Task: estimate the r2SCAN+rVV10 result for MnCrF₅ in C2/c.
Answer: calculated widest gap in the density of states around EF 1.656 eV and calculated electronic gap between occupied and empty levels 1.656 eV